Q: What does r²SCAN give for Ruddlesden-Popper SrLa2Al2O7 (I4/mmm)?
A: The root mean square atomic displacement (Sr, ∥ c, 298 K) is 0.078 Å, the rms displacement of Sr perpendicular to c at 298 K is 0.071 Å, the root mean square atomic displacement (La, ∥ c, 298 K) is 0.057 Å, the rms displacement of La perpendicular to c at 298 K is 0.063 Å, the root mean square atomic displacement (Al, ∥ c, 298 K) is 0.076 Å and the rms displacement of Al perpendicular to c at 298 K is 0.055 Å.

Q: What does r²SCAN give for BaIr2P2 (I4/mmm)?
A: The root mean square atomic displacement (Ba, ∥ c, 298 K) is 0.101 Å, the rms displacement of Ba perpendicular to c at 298 K is 0.101 Å, the root mean square atomic displacement (Ir, ∥ c, 298 K) is 0.095 Å, the rms displacement of Ir perpendicular to c at 298 K is 0.058 Å, the root mean square atomic displacement (P, ∥ c, 298 K) is 0.084 Å and the rms displacement of P perpendicular to c at 298 K is 0.074 Å.